First-principles data

A Zn atom (bonded to 4 O; 3.81 Å from the defect) at an O vacancy (charge +2; the missing O was bonded to 1 Ga and 2 Zn; nearest metals Zn at 1.7 Å, Ga at 2.6 Å, Zn at 3.1 Å, Zn at 3.2 Å and Ga at 3.3 Å) in amorphous Ga-Zn oxide (Ga:Zn = 1:2) was studied in DFT (r2SCAN) (remark: not checked against measurements; a learned potential made the glass; without the cell's charged background, about 0.2 eV higher per unit of positive charge; with the core hole its sign may differ), where its initial-state contribution to the Zn 1s binding energy shift from the average over Zn atoms in the defect-free film equals -0.37 eV and its initial-state chemical shift of the Zn 1s XPS binding energy from the same atom's defect-free value equals -0.16 eV. A Zn atom (bonded to 4 O; 2.43 Å from the defect) at interstitial H (charge -1; as a hydroxyl; nearest metals Zn at 2.4 Å, In at 2.7 Å, In at 2.8 Å, In at 2.8 Å and Ga at 3.4 Å) in amorphous multicomponent oxide with In, Ga and Zn cations in a mole ratio of 4:2:3 was studied in DFT (r2SCAN) (remark: not checked against measurements; a learned potential made the glass; it may ionize in a larger cell; metals trap two of the electrons, and in HSE06 such forms are almost never as stable as charge +1; includes a lasting rearrangement of the glass; without the cell's charged background, about 0.2 eV higher per unit of positive charge; with the core hole its sign may differ), where its initial-state contribution to the Zn 1s binding energy shift from the average over Zn atoms in the defect-free film equals 0.38 eV and its initial-state chemical shift of the Zn 1s XPS binding energy from the same atom's defect-free value equals -0.14 eV. Within DFT (r2SCAN), a Zn atom (bonded to 4 O; 3.09 Å from the defect) at interstitial H (charge -1; as H on metal; nearest metals Zn at 1.6 Å, Ga at 1.8 Å, Ga at 2.9 Å, Zn at 3.1 Å and Zn at 3.2 Å) in amorphous Ga-Zn oxide (Ga:Zn = 2:1) (remark: not checked against measurements; a learned potential made the glass; usually not the lowest form at this charge; without the cell's charged background, about 0.2 eV higher per unit of positive charge; with the core hole its sign may differ) is found to have an initial-state contribution to the Zn 1s binding energy shift from the average over Zn atoms in the defect-free film of -0.58 eV and an initial-state chemical shift of the Zn 1s XPS binding energy from the same atom's defect-free value of -0.04 eV. Within DFT (r2SCAN), a Zn atom (bonded to 4 O; 3.74 Å from the defect) at an O vacancy (charge +2; the missing O was bonded to 2 In and 2 Zn; nearest metals Zn at 2.2 Å, In at 2.5 Å, In at 2.6 Å, Zn at 2.7 Å and Zn at 3.1 Å) in amorphous In-Zn oxide (In:Zn = 1:2) (remark: not checked against measurements; a learned potential made the glass; without the cell's charged background, about 0.2 eV higher per unit of positive charge; with the core hole its sign may differ) is found to have an initial-state contribution to the Zn 1s binding energy shift from the average over Zn atoms in the defect-free film of 0.11 eV and an initial-state chemical shift of the Zn 1s XPS binding energy from the same atom's defect-free value of -0.02 eV. A Zn atom (bonded to 5 O; 3.03 Å from the defect) at an O vacancy (charge +2; the missing O was bonded to 4 Zn; nearest metals Zn at 1.9 Å, Zn at 2.0 Å, Zn at 2.3 Å, Zn at 2.4 Å and Ga at 2.9 Å) in amorphous oxide of Ga and Zn in the atomic ratio 1:5 was studied in DFT (r2SCAN) (remark: not checked against measurements; a learned potential made the glass; without the cell's charged background, about 0.2 eV higher per unit of positive charge; with the core hole its sign may differ), where its initial-state contribution to the Zn 1s binding energy shift from the average over Zn atoms in the defect-free film equals -0.29 eV and its initial-state chemical shift of the Zn 1s XPS binding energy from the same atom's defect-free value equals -0.09 eV. Within DFT (r2SCAN), a Zn atom (neighbours O at 2.00, 2.00, 2.04 and 2.18 Å; H at 1.88 Å; nearest metal In at 3.14 Å; 1.88 Å from the defect) at two interstitial H from a split H2 (charge 0; as one H on metal and a hydroxyl; the metals nearest to either H are Zn at 1.9 Å, In at 1.9 Å, Ga at 2.4 Å, In at 2.5 Å and Zn at 3.2 Å) in reduced-density amorphous InGaZnO4 (ρ = 4.75 g cm⁻³) (remark: not checked against measurements; a learned potential made the glass; with the core hole its sign may differ) is found to have an initial-state contribution to the Zn 1s binding energy shift from the average over Zn atoms in the defect-free film of 0.57 eV and an initial-state chemical shift of the Zn 1s XPS binding energy from the same atom's defect-free value of 0.20 eV. Within DFT (r2SCAN), a Zn atom (bonded to 4 O; 2.74 Å from the defect) at interstitial H (charge -1; as H on metal; nearest metals In at 1.9 Å, In at 2.1 Å, Zn at 2.7 Å, Zn at 2.9 Å and In at 3.1 Å) in amorphous multicomponent oxide with In, Ga and Zn cations in a mole ratio of 5:1:6 (remark: not checked against measurements; a learned potential made the glass; usually not the lowest form at this charge; without the cell's charged background, about 0.2 eV higher per unit of positive charge; with the core hole its sign may differ) is found to have an initial-state contribution to the Zn 1s binding energy shift from the average over Zn atoms in the defect-free film of 0.07 eV and an initial-state chemical shift of the Zn 1s XPS binding energy from the same atom's defect-free value of 0.16 eV. Within DFT (r2SCAN), a Zn atom (bonded to 4 O; 3.35 Å from the defect) at an O vacancy holding two H (charge 0; as two H on metals; the missing O was bonded to 4 Zn; nearest metals Zn at 1.7 Å, Zn at 2.0 Å, Zn at 2.5 Å, Zn at 3.1 Å and Zn at 3.4 Å) in amorphous oxide of In and Zn in the atomic ratio 1:3 (remark: not checked against measurements; a learned potential made the glass; includes a lasting rearrangement of the glass; with the core hole its sign may differ) is found to have an initial-state contribution to the Zn 1s binding energy shift from the average over Zn atoms in the defect-free film of -0.03 eV and an initial-state chemical shift of the Zn 1s XPS binding energy from the same atom's defect-free value of -0.09 eV. Within DFT (r2SCAN), a Zn atom (bonded to 4 O; 3.24 Å from the defect) at an O vacancy holding two H (charge 0; as two H on metals; the missing O was bonded to 3 In and 1 Zn; nearest metals Zn at 1.9 Å, In at 2.1 Å, In at 2.2 Å, In at 2.8 Å and In at 3.0 Å) in amorphous oxide of In and Zn in the atomic ratio 1:1 (remark: not checked against measurements; a learned potential made the glass; with the core hole its sign may differ) is found to have an initial-state contribution to the Zn 1s binding energy shift from the average over Zn atoms in the defect-free film of 0.26 eV and an initial-state chemical shift of the Zn 1s XPS binding energy from the same atom's defect-free value of 0.05 eV. A Zn atom (bonded to 4 O; 3.99 Å from the defect) at an O vacancy holding one H (charge +1; as H on metal; the missing O was bonded to 4 Zn; nearest metals Zn at 1.9 Å, Zn at 2.0 Å, Zn at 2.1 Å, Zn at 3.1 Å and Zn at 3.1 Å) in amorphous oxide of In and Zn in the atomic ratio 1:5 was studied in DFT (r2SCAN) (remark: not checked against measurements; a learned potential made the glass; without the cell's charged background, about 0.2 eV higher per unit of positive charge; with the core hole its sign may differ), where its initial-state contribution to the Zn 1s binding energy shift from the average over Zn atoms in the defect-free film equals 0.32 eV and its initial-state chemical shift of the Zn 1s XPS binding energy from the same atom's defect-free value equals -0.05 eV. A Zn atom (bonded to 4 O; 3.53 Å from the defect) at an O vacancy holding one H (charge +1; as H on metal; the missing O was bonded to 4 In; nearest metals In at 1.9 Å, In at 2.4 Å, In at 2.4 Å, In at 2.8 Å and Zn at 3.5 Å) in amorphous oxide of In and Zn in the atomic ratio 2:1 was studied in DFT (r2SCAN) (remark: not checked against measurements; a learned potential made the glass; without the cell's charged background, about 0.2 eV higher per unit of positive charge; with the core hole its sign may differ), where its initial-state contribution to the Zn 1s binding energy shift from the average over Zn atoms in the defect-free film equals -0.14 eV and its initial-state chemical shift of the Zn 1s XPS binding energy from the same atom's defect-free value equals -0.04 eV. Within DFT (r2SCAN), a Zn atom (bonded to 4 O; 3.38 Å from the defect) at an O vacancy holding one H (charge -1; as H on metal; the missing O was bonded to 1 Ga and 2 Zn; nearest metals Zn at 1.4 Å, Ga at 1.8 Å, Zn at 2.0 Å, Zn at 3.4 Å and In at 3.6 Å) in amorphous multicomponent oxide with In, Ga and Zn cations in a mole ratio of 1:1:4 (remark: not checked against measurements; a learned potential made the glass; it may ionize in a larger cell; metals trap two of the electrons, and in HSE06 such forms are almost never as stable as charge +1; without the cell's charged background, about 0.2 eV higher per unit of positive charge; with the core hole its sign may differ) is found to have an initial-state contribution to the Zn 1s binding energy shift from the average over Zn atoms in the defect-free film of -0.12 eV and an initial-state chemical shift of the Zn 1s XPS binding energy from the same atom's defect-free value of 0.03 eV. Within DFT (r2SCAN), a Zn atom (bonded to 4 O; 3.55 Å from the defect) at an O vacancy with one H 4.3 Å away (charge -1; as H on metal; the missing O was bonded to 2 In and 2 Zn; the metals nearest to the vacant site are In at 1.7 Å, Zn at 1.9 Å, Zn at 2.0 Å, Zn at 2.6 Å and Zn at 3.3 Å) in amorphous In-Ga-Zn oxide (In:Ga:Zn = 1:1:2) (remark: not checked against measurements; a learned potential made the glass; it may ionize in a larger cell; metals trap two of the electrons, and in HSE06 such forms are almost never as stable as charge +1; includes a lasting rearrangement of the glass; without the cell's charged background, about 0.2 eV higher per unit of positive charge; with the core hole its sign may differ) is found to have an initial-state contribution to the Zn 1s binding energy shift from the average over Zn atoms in the defect-free film of 0.18 eV and an initial-state chemical shift of the Zn 1s XPS binding energy from the same atom's defect-free value of 0.07 eV. A Zn atom (with a share of the trapped electrons; neighbours O at 1.99, 2.03 and 2.15 Å; nearest metal Zn at 2.41 Å; 2.61 Å from the defect) at interstitial H (charge -1; as a hydroxyl; nearest metals Zn at 2.6 Å, Zn at 2.6 Å, Zn at 2.6 Å, Ga at 2.6 Å and Zn at 2.8 Å) in amorphous multicomponent oxide with In, Ga and Zn cations in a mole ratio of 1:3:6 was studied in DFT (r2SCAN) (remark: not checked against measurements; a learned potential made the glass; it may ionize in a larger cell; metals trap two of the electrons, and in HSE06 such forms are almost never as stable as charge +1; includes a lasting rearrangement of the glass; without the cell's charged background, about 0.2 eV higher per unit of positive charge; with the core hole its sign may differ), where its initial-state contribution to the Zn 1s binding energy shift from the average over Zn atoms in the defect-free film equals 0.81 eV and its initial-state chemical shift of the Zn 1s XPS binding energy from the same atom's defect-free value equals 0.68 eV. Within DFT (r2SCAN), a Zn atom (bonded to 4 O; 4.00 Å from the defect) at an O vacancy (charge 0; the missing O was bonded to 1 In and 2 Zn; nearest metals Zn at 1.2 Å, In at 1.8 Å, Zn at 2.5 Å, Zn at 3.3 Å and Zn at 3.3 Å) in amorphous multicomponent oxide with In, Ga and Zn cations in a mole ratio of 2:1:3 (remark: not checked against measurements; a learned potential made the glass; with the core hole its sign may differ) is found to have an initial-state contribution to the Zn 1s binding energy shift from the average over Zn atoms in the defect-free film of -0.37 eV and an initial-state chemical shift of the Zn 1s XPS binding energy from the same atom's defect-free value of 0.06 eV. Within DFT (r2SCAN), a Zn atom (bonded to 4 O; 2.92 Å from the defect) at an O vacancy with one H 4.0 Å away (charge -1; as H on metal; the missing O was bonded to 2 Ga and 2 Zn; the metals nearest to the vacant site are Ga at 1.3 Å, Zn at 1.8 Å, Zn at 2.1 Å, Zn at 3.2 Å and Zn at 3.4 Å) in amorphous oxide of Ga and Zn in the atomic ratio 1:1 (remark: not checked against measurements; a learned potential made the glass; metals trap two of the electrons; without the cell's charged background, about 0.2 eV higher per unit of positive charge; with the core hole its sign may differ) is found to have an initial-state contribution to the Zn 1s binding energy shift from the average over Zn atoms in the defect-free film of 0.17 eV and an initial-state chemical shift of the Zn 1s XPS binding energy from the same atom's defect-free value of -0.23 eV. A Zn atom (bonded to 5 O; 3.07 Å from the defect) at interstitial H (charge +1; as a hydroxyl; nearest metals Zn at 2.4 Å, Zn at 2.5 Å, Zn at 2.5 Å, In at 2.6 Å and In at 2.7 Å) in amorphous multicomponent oxide with In, Ga and Zn cations in a mole ratio of 5:1:3 was studied in DFT (r2SCAN) (remark: not checked against measurements; a learned potential made the glass; the structure isn't a minimum in HSE06; includes a lasting rearrangement of the glass; without the cell's charged background, about 0.2 eV higher per unit of positive charge; with the core hole its sign may differ), where its initial-state contribution to the Zn 1s binding energy shift from the average over Zn atoms in the defect-free film equals -0.07 eV and its initial-state chemical shift of the Zn 1s XPS binding energy from the same atom's defect-free value equals 0.09 eV.